Computed values

Within r2SCAN+rVV10 shifted to the HSE06 gap, C11H12N4S2 (space group P-1) is found to have a long-wavelength refractive index of 1.94, an ion-clamped dielectric constant of 3.78, an index of refraction n for 589 nm light of 2.10, a long-wavelength birefringence of 0.679, a birefringence at 589 nm of 0.956 and a direct absorption onset at α = 1 μm⁻¹ of 2.91 eV.
Sr6Rh5O15 (space group R32) was studied in DFT (r2SCAN), where its electron DOS effective mass equals 11 m0, its Nc at 300 K equals 9.2e+20 cm^-3, its ΔE to next CB (same spin) equals 0.00 eV, its effective mass of holes equals 7.0 m0, its hole DOS mass mdh equals 5.1 m0 and its effective density of states for holes at T = 300 K equals 2.9e+20 cm^-3.
Within DFT (r2SCAN), Ag5Au6Ge (space group Immm) is found to have a volume-normalised absorption cross-section of a small spherical particle in water over 400–700 nm of 25 μm²/μm³ and a volume-normalised absorption cross-section of a small spherical particle in water over 700–1350 nm of 2.2 μm²/μm³.
Within DFT (r2SCAN), Ca3IrIn (space group Fmmm) is found to have an ε2 at 3 eV excluding the intraband (Drude) term of 6.7 and an ε2 at 5 eV excluding the intraband (Drude) term of 5.8.